First-principles data

At the HSE level, tetragonal NiPdSi (P4/nmm) shows an electronic DOS in a window of about ±0.2 eV centered on the Fermi energy of 0.328 states/eV per atom.
According to LC-ωPBE, triclinic C₇H₉NO₆S (P1̄) (at 1.5 GPa) has a calculated minimum direct band gap of 9.277 eV.
According to LDA, rhombohedral Li₂Lu₂Pd₂SnSi (R3m) has a harmonic mean of the directional hole effective masses of 0.236 m₀.
At the GGA-PBEsol level, orthorhombic SrCaMg₂Zn₂Ge₄ (C222) shows a volume per atom of 20.8 A^3/atom.
At the r²SCAN+rVV10 level, alpha-As₂Te₃ (+3% uniaxial strain along [001], other dimensions held) shows a calculated Eg of 0.52 eV. When unstrained As2Te3 (monoclinic, C2/m) is measured, the band gap is 1.0 eV (0 K).
According to GGA-PBEsol, Bi2Sb2Se3Te3 (R3m) (remark: doubtful: it includes the strain energy of another functional's geometry) has a formation energy per atom of -0.25 eV atom⁻¹.
At the WC level, rhombohedral Mg₄PtPd₂Ag (R3̄m) shows a volume per atom of 16.1 A^3/atom.
At the CHGNet 0.3.0 (machine-learned potential) level, Bi2SbS2 (C2/m) (+4.5% biaxial strain in the (001) plane, other dimensions held) shows an elastic strain energy of 9.665 meV atom⁻¹ and an average in-plane stress (tensile positive) of 1.042 GPa.